orthorhombic K2Sn2O3 (Pmmn) / r2SCAN+rVV10 / formation energy -1.63 eV atom⁻¹
RbErCdCl6 (P312) / r2SCAN+rVV10 / formation energy -2.17 eV atom⁻¹
tetragonal CuBO2 (I-42d) / r2SCAN meta-GGA / formation energy -1.60 eV atom⁻¹
tetragonal CdZnSb4 (P4_1) / r2SCAN meta-GGA / formation energy -0.07 eV atom⁻¹
hexagonal Re9C (P-6m2) / r2SCAN meta-GGA / formation energy -0.01 eV atom⁻¹
monoclinic K18Pr16Se3S32 (P2) / r2SCAN+rVV10 / formation energy -2.04 eV atom⁻¹
monoclinic CaCo3O(PO4)3 (P2_1/m) / r2SCAN+U / formation energy -2.15 eV atom⁻¹
monoclinic AcBi2 (P2_1/c) / r2SCAN+rVV10 / formation energy -0.86 eV atom⁻¹